Calculated properties

With DFT-r2SCAN, we obtain for SnHfS2Se2 [C2/m, monoclinic] (remark: doubtful: it includes the strain energy of another functional's geometry) a ΔH_f of -1.0 eV per atom.

Calculations on Sr2AsBr [R-3m, rhombohedral] ((0001) in-plane biaxial strain of +3.6%) with WC yield an E(ε) − E(0) of 15.13 meV/atom and a direction-averaged in-plane stress σ_ip (positive for tension) of 2.004 GPa.

With TM, we obtain for BiAg2NaBr3Cl3 [P1, triclinic] (remark: doubtful: it includes the strain energy of another functional's geometry) a ΔH_f of -0.9 eV per atom.

With N12-SX, we obtain for SnZnS2 [P3m1] a calculated direct band gap of 1.988 eV.